Computed values

thermal ALD of Rh on Rh(100) from [RhCl(PF3)2]2, then Si2H6, doses: 10 Pa for 2 s then 100 Pa for 10 s, with 5 s purges by a mean-field microkinetic model on optB88-vdW//rev-vdW-DF2 (worse than guessing on published processes) (remark: this model missed its lab check; some by-products' volatility is assumed; self-limited growth; not yet steady) => net areal density of Rh atoms added per cycle at 400 °C 25 atoms/nm²